First-principles data

Q: What does DFT (PBE) give for rutile tin dioxide (remark: without LO-TO splitting)?
A: The top optical phonon is 706 cm-1.
Experimentally, it has a highest zone-centre phonon of 777 cm⁻¹ (rutile, single crystal, B2g mode).

Task: estimate the PET-OMat-S (machine-learned potential) result for CoPd3GeSi3 (Pm) (remark: without LO-TO splitting).
Answer: top optical phonon 368 cm-1